Simulation summary

| formula | space group | functional | result |
|---|---|---|---|
| GaAl5P6 | Pmm2 | r2SCAN meta-GGA | B_0 91 GPa |
| NaLa2TaS6 | R3 | r2SCAN meta-GGA | average ε_∞ 6.584; orientationally averaged refractive index in the long-wavelength limit 2.566; double refraction (n_e − n_o) -0.012 |